DFT results

At the DFT-HSE06 level, AlNb2Mo (Immm) (remark: doubtful: it includes the strain energy of another functional's geometry) shows a formation energy of -0.20 eV/atom. According to RPA@r²SCAN, AlB2NSb2 (P3m1) has a formation energy of -0.07 eV/atom. At the DFT-PBEsol level, TiRh4In3 (I4/mmm) shows a formation energy of -0.57 eV/atom. According to DFT-r2SCAN, RbKNaAgF6 (F-43m) has a formation energy of -2.31 eV/atom.